the gas-phase reaction WO2F2 → WOF2 + O / PBE0-D3(BJ) / initial-state W-O bond length for the ligand that is lost 1.687 angstrom / total bond order to the leaving ligand (Wiberg-Mayer analysis) 1.84 / compliance-based force constant of the bond that breaks 952 N/m / Q_Bader(L), L = leaving ligand, reactant geometry -0.88 e / De to unrelaxed fragments 753 kJ/mol
gas-phase reaction W(OtBu)5 → W(OtBu)4 + OtBu / PBE0-D3(BJ) / initial-state W-O bond length for the ligand that is lost 1.944 angstrom / total bond order to the leaving ligand (Wiberg-Mayer analysis) 0.79 / compliance-based force constant of the bond that breaks 302 N/m / Q_Bader(L), L = leaving ligand, reactant geometry -0.61 e / De to unrelaxed fragments 470 kJ/mol
gas-phase reaction WF4(OH)2 → WF4(OH) + OH / PBE0-D3(BJ) / initial-state W-O bond length for the ligand that is lost 1.860 angstrom / total bond order to the leaving ligand (Wiberg-Mayer analysis) 1.01 / compliance-based force constant of the bond that breaks 412 N/m / Q_Bader(L), L = leaving ligand, reactant geometry -0.48 e / De to unrelaxed fragments 503 kJ/mol
gas-phase reaction WOF4(OMe2) → WOF4 + Me2O / PBE0-D3(BJ) / initial-state W-O bond length for the ligand that is lost 2.365 angstrom / total bond order to the leaving ligand (Wiberg-Mayer analysis) 0.18 / compliance-based force constant of the bond that breaks 67 N/m / Q_Bader(L), L = leaving ligand, reactant geometry 0.07 e / De to unrelaxed fragments 102 kJ/mol
gas-phase reaction WF3(OH)3 → WF3(OH)2 + OH / PBE0-D3(BJ) / initial-state W-O bond length for the ligand that is lost 1.862 angstrom / total bond order to the leaving ligand (Wiberg-Mayer analysis) 1.01 / compliance-based force constant of the bond that breaks 411 N/m / Q_Bader(L), L = leaving ligand, reactant geometry -0.48 e / De to unrelaxed fragments 507 kJ/mol
gas-phase reaction WOF4(OH2) → WOF4 + H2O / PBE0-D3(BJ) / initial-state W-O bond length for the ligand that is lost 2.393 angstrom / total bond order to the leaving ligand (Wiberg-Mayer analysis) 0.18 / compliance-based force constant of the bond that breaks 62 N/m / Q_Bader(L), L = leaving ligand, reactant geometry 0.06 e / De to unrelaxed fragments 83 kJ/mol
the gas-phase reaction WCl5(OiPr) → WCl5 + OiPr / PBE0-D3(BJ) / initial-state W-O bond length for the ligand that is lost 1.801 angstrom / total bond order to the leaving ligand (Wiberg-Mayer analysis) 1.18 / compliance-based force constant of the bond that breaks 503 N/m / Q_Bader(L), L = leaving ligand, reactant geometry -0.31 e / De to unrelaxed fragments 408 kJ/mol
gas-phase reaction WCl4(OH)2 → WCl4(OH) + OH / PBE0-D3(BJ) / initial-state W-O bond length for the ligand that is lost 1.841 angstrom / total bond order to the leaving ligand (Wiberg-Mayer analysis) 1.10 / compliance-based force constant of the bond that breaks 449 N/m / Q_Bader(L), L = leaving ligand, reactant geometry -0.43 e / De to unrelaxed fragments 418 kJ/mol